First-principles data

Q: What does r²SCAN+SOC give for Ge substituting for Si (6-fold site) in NbReSi (P31m) (1 in 9) (remark: doubtful: it includes the strain energy of another functional's geometry)?
A: The substitution energy is 1.08 eV.